DFT results

According to ωB97M(2) with measured sublimation enthalpies and rev-vdW-DF2's formation energy of the solid, the reaction 3 Al(CH3CH(CH2)CH3)3(g) + Ni(CO)4(g) → NiAl3(s) + 9 CH3C(CH2)CH3(g) + 4 CO(g) + 9/2 H2(g) (remark: the same calculation in ωB97M-V missed its lab check) has a change in enthalpy on reaction, ΔH, at 298 K of 8.52 eV.